First-principles data

When MnNbS4 (#12) is calculated with r2SCAN+rVV10, the resistivity–mean free path product along the worst axis is 139 ×10⁻¹⁶ Ω m² and the charge-current spin polarization Pj is 46 %.